## low-density amorphous InGaZnO<sub>4</sub> (4.75 g/cm³), Zn atom (bonded to 4 O; 3.44 Å from the defect) at an O vacancy holding one H (charge +1; as H on metal; the missing O was bonded to 2 In and 1 Ga; nearest metals Ga at 1.9 Å, In at 2.4 Å, In at 2.9 Å, Zn at 3.3 Å and Zn at 4.0 Å)
LAK on r2SCAN geometries results
remark: such values missed their lab check; a learned potential made the glass
C_Q (e²qQ/h) of ⁶⁷Zn: -31.2 MHz

## CH3CH(CH2)CH3 adsorbed on Al-terminated θ-CuAl2(001)
rev-vdW-DF2 results
net adsorbate charge (Bader partitioning of the electron density): -0.73 e
work-function difference between the surface with and without the adsorbate, one adsorbate per 1.46 nm²: 0.02 eV
highest harmonic vibrational frequency of the adsorbate: 2998 1/cm

## gaseous hmds, name: bis(trimethylsilyl)aminyl radical
ωB97X-D3(BJ) results
zero-point vibrational energy: 6.192 eV

## gaseous CF2Cl, name: chlorodifluoromethyl radical
CCSD(T)//ωB97X-D3(BJ) results
remark: not checked against measurements
IE_v: 10.01 eV
vertical electron affinity EA_v: 0.58 eV
vertical photodetachment energy of the anion: 3.58 eV

## GaMe3 adsorbed on Si(100)-(2×1), with one H on each dimer atom, coverage 0.85 per nm², reacted: split into GaC2H6 (on Si) and CH3 (on Si), 1 Ga-C bond opened
rev-vdW-DF2//r2SCAN+rVV10 results
remark: not checked against measurements; other products may be lower
energy change on reactive adsorption of the gas-phase molecule (negative if exothermic): -0.59 eV

## an O vacancy in amorphous In-Ga-Zn oxide (In:Ga:Zn = 2:1:3), 162-atom sample no. 3
HSE06 + transition-state theory with r2SCAN prefactors results
remark: a learned potential made the glass; not checked against measurements; a lower path may be missing
base-10 logarithm of the defect diffusivity in cm²/s at 100 °C in the +2 charge state: -19.8
base-10 logarithm of the defect diffusivity in cm²/s at 200 °C in the +2 charge state: -15.8
base-10 logarithm of the defect diffusivity in cm²/s at 300 °C in the +2 charge state: -13.2
base-10 logarithm of the defect diffusivity in cm²/s at 400 °C in the +2 charge state: -11.3

## CH<sub>3</sub>O overlayer on Ir(111), supercell area of 1.03 nm²
r2SCAN+rVV10//rev-vdW-DF2 results
remark: a forced packing, past saturation
integral formation energy per adsorbate at 11.6 nm⁻² coverage, vs. CH<sub>4</sub>(g), H<sub>2</sub>O(g) and H<sub>2</sub>(g): 1.80 eV

## amorphous oxide of In and Ga in the atomic ratio 1:1, Ga atom (bonded to 4 O; 1.81 Å from the defect) at an O vacancy (charge 0; the missing O was bonded to 3 In and 1 Ga; nearest metals Ga at 1.8 Å, In at 1.8 Å, In at 2.2 Å, In at 2.5 Å and Ga at 3.3 Å)
LAK on r2SCAN geometries results
remark: such values missed their lab check; a learned potential made the glass
⁷¹Ga quadrupolar coupling constant C_Q: -10.9 MHz

## aqueous-phase scission of the yttrium–oxygen bond in Y(OH)F(H<sub>2</sub>O)-OY(OH)<sub>2</sub>(H<sub>2</sub>O) (a molecular model for Y<sub>2</sub>O<sub>3</sub>) by H<sub>3</sub>PO<sub>4</sub>, 1 M etchant, 3 more waters treated explicitly, bond from the metal to the incoming group forms first
ωB97M-V/SMD//B3LYP-D4 results
remark: this method missed its lab check; the change with temperature is unreliable; the vibrations don't confirm a saddle; the metal has fewer neighbors than in many solids, so may react far more easily than its film; the metal may hold too few waters; ωB97M-V's barriers on metals are below measured ones; forms with a further bridge, which can be much lower, were left out
Gibbs free energy barrier at 80 °C (largest rise from the reactants or any preceding minimum): 31.0 kJ mol⁻¹
log10 of the Eyring rate constant per bond (s⁻¹) at 80 °C and 1 M etchant: 8.3
Gibbs free energy barrier at 160 °C (largest rise from the reactants or any preceding minimum): 30.8 kJ mol⁻¹
log10 of the Eyring rate constant per bond (s⁻¹) at 160 °C and 1 M etchant: 9.2

## adsorbed BCl<sub>3</sub> on a fluorinated α-Al<sub>2</sub>O<sub>3</sub> (0001) surface carrying 15.3 bridging F atoms per nm², intact molecule, surface coverage 0.73 nm^-2
r2SCAN+rVV10 results
remark: not checked against measurements
E<sub>ad</sub> (negative values indicate attraction to the surface): -0.31 eV

## amorphous indium gallium zinc oxide with an atomic ratio of In:Ga:Zn = 1:1:2, O atom (neighbours Ga at 1.83 Å (which has 4 O), Zn at 1.89 Å (4 O), Zn at 1.95 Å (4 O)), pristine structure from quench run 1, 1 eV line broadening, absolute energy scale set by the measured peak of ZnO
r2SCAN with half a core hole results
remark: not checked against measurements; a learned potential made the glass
absolute height of the 1st of 3 peaks in the oxygen K-edge absorption spectrum: 1.12 Mb
O K-edge absorption cross section at the 2nd of 3 peaks: 1.10 Mb
peak absorption cross section σ<sub>peak</sub> at the oxygen K edge (3rd peak out of 3): 0.47 Mb

## bixbyite In2O3 in Ia-3, interstitial H next to interstitial O, charge 0, spin 1/2, about C1 symmetry, nucleus: In with 6 O at 2.13 to 2.21 Å, 2.13 Å from the atom with the most spin
DFT-HSE06 results
remark: this charge is never the stable one
NQCC of ¹¹⁵In: 226 MHz
nuclear quadrupole coupling asymmetry η: 0.25
site spin magnetisation (Voronoi-cell integration): -0.007 electrons
atomic s spin population ρ<sub>s</sub> (PAW sphere): -0.005 electrons
p-projected spin magnetization within the atom's PAW sphere: -0.006 electrons

## the gas-phase reaction NbBr2 → NbBr + Br
ωB97M(2)//PBE0-D3(BJ) results
remark: not checked against measurements
bond dissociation energy at 298 K (as an enthalpy): 437.2 kJ mol⁻¹

## β-Si<sub>3</sub>N<sub>4</sub>, Al<sub>Si</sub>-C<sub>N</sub>, q = +1, S = 1/2, 3-fold coordinated N site with a mean Si–N distance of 1.73 Å, approximate C1 symmetry
DFT-HSE06 results
spin population summed over all Al atoms: 0.07 electrons
spin population summed over all C atoms: 0.60 electrons
spin population summed over all N atoms: 0.28 electrons
spin population summed over all Si atoms: 0.05 electrons

## the aqueous cleavage of the Si-N bond of Si(NH2)3-NHSi(NH2)3 (a cluster model of silicon nitride) by water (helped by H3PO4), 3 further explicit waters, etchant at 1 mol/L, associative path
r2SCAN-D4/SMD//B3LYP-D4 results
remark: this method missed its lab check; probably overstates the barrier, as another protonated group would leave first; ωB97M-V's Si-N barriers are far below those from measured etch rates
Δ‡G at 25 °C (greatest increase from the reactants or any preceding local minimum, counting those off the path): 40.8 kJ mol⁻¹
log10 of the Eyring rate constant per bond (s⁻¹) at 25 °C and 1 M etchant: 5.6

## neutral O atom interacting with a neutral In atom in vacuum, lowest-lying state found, central collision (b = 0), energy in the centre-of-mass frame
scalar-relativistic r2SCAN results
remark: not checked against measurements
distance of closest approach at 1000 eV: 0.4635 angstrom
distance of closest approach at 3000 eV: 0.2993 angstrom